Simulation summary

crystal & system & method & remark & result \\
\hline
hydrolysis of the In–As bond in the InAs cluster model In(OH)$_2$(H$_2$O)-AsH$_2$ by H2O in aqueous solution & no extra explicit H2O, [etchant] = 1 M, hydrolytic pathway & LC-ωPBE-D3(BJ)/SMD//B3LYP-D4 & this method missed its lab check; the change with temperature is unreliable; the metal has fewer neighbors than in many solids, so may react far more easily than its film; the metal may hold too few waters; ωB97M-V's barriers on metals are below measured ones & log10 k (Eyring, per bond, k in s⁻¹, 80 °C, pure water) -2.9; log10 k (Eyring, per bond, k in s⁻¹, 160 °C, pure water) -0.9 \\
the aqueous cleavage of the Si-Si bond of SiF3-SiH3 (a cluster model of silicon) by water (helped by H3PO4) & 3 further explicit waters, etchant at 1 mol/L, associative path & PBE0-D3(BJ)/SMD//B3LYP-D4 & this method missed its lab check; the change with temperature is unreliable & log10 of the Eyring rate constant per bond (s⁻¹) at 80 °C and 1 M etchant -5.8; log10 of the Eyring rate constant per bond (s⁻¹) at 160 °C and 1 M etchant -4.3 \\